Sr₂Ru₃O₈ (No. 12), neutral Vac_Sr defect, 26-atom supercell by HSE03 -> net magnetic moment of the simulation cell (spin only) 10 μB, largest local spin magnetic moment μ_spin 1.481 μB
Mg₃CdZn₃O₇ (No. 8), neutral Vac_Zn defect (site 2 of 3), 28-atom supercell by PBEsol -> net magnetic moment of the simulation cell (spin only) 2 μB, largest local spin magnetic moment μ_spin 0.420 μB